{"formula": "Au3Cu2", "sg": "P-3m1", "case": "uniaxially strained by +1.2% along [11-20]", "xc": "PBEsol", "near-Fermi-level density of states (DOS, window half-width ≈ 0.2 eV) [states/eV per atom]": 0.323, "uniaxial stress (tension positive) [GPa]": -0.678}